Crystal  System  experimental value  Theory  Theoretical smallest valence-to-conduction band separation at the same k-point [eV]
B2 ClCs  structure from r2SCAN with the rVV10 vdW correction  band gap 8.3 eV (ClCs type, mostly low-temperature values)  G₀W₀@r2SCAN, plus r2SCAN's shift by spin-orbit coupling  8.34